Simulation summary

Within HSE, an aluminum-for-rhodium substitution in L12 TaRh3 (8.33% Al) is found to have an average DOS within approximately ±0.4 eV of the Fermi level of 0.318 states/eV per atom.